Computed values

Q: What does one-shot HSE06 on r²SCAN+rVV10 orbitals and geometries give for a free-standing (100)-cut slab of CaF₂-type CeO2 (Fm-3m) containing 6 cation planes (HF coverage of 1 per 29 Å² on each side) (remark: not checked against measurements; sensitive to the arrangement of H)?
A: The change in ionization potential relative to the bare film (from the bulk VBM, averaged over both surfaces) is 0.04 eV.

Task: estimate the r²SCAN+rVV10 result for a free-standing (100) film of 6 cation layers cut from non-polar orthorhombic (Pbcn) ZrO2 (indexed on a 5.0 × 5.6 × 5.2 Å cell, with 1 H2O taken up on each face per 29 Å² cell) (remark: not checked against measurements; the Pbcn crystal isn't quite a minimum; the bare film is only metastable; sensitive to the arrangement of H).
Answer: change in ionization potential relative to the bare film (from the bulk VBM, averaged over both surfaces) -0.64 eV

Q: What does r²SCAN+rVV10 give for a free-standing (101) film of 8 cation layers cut from polar orthorhombic (Pca21) HfO2 (polar axis c, with 3 H2O taken up on each face and 1 × (H⁺ taken off on the positive face and H⁺ added on the negative face) per 36 Å² cell) (remark: not checked against measurements; the bare film is only metastable; some molecules are loosely bound and turn easily; sensitive to the arrangement of H)?
A: The change in ionization potential relative to the bare film (from the bulk VBM, averaged over both surfaces) is -0.41 eV.

Q: What does r²SCAN+rVV10 give for a substrate-free Hf0.5Zr0.5O2 film with a thickness of 8 cation layers, cut parallel to the (011) plane of the polar Pca21 crystal (peroxo species formed by adding 3 O to each surface of a 37 Å² cell, c-axis polarization, Hf and Zr occupying alternate cation planes) (remark: not checked against measurements; the bare film is only metastable)?
A: The change in ionization potential relative to the bare film (from the bulk VBM, averaged over both surfaces) is 2.11 eV.